Crystal; Space group; Case; Method; Displacement of the Al atom from the lattice site (charge +1) [Å]
HfSiO4; I41/amd; Al on Si's site; DD-RSH-CAM; 0.25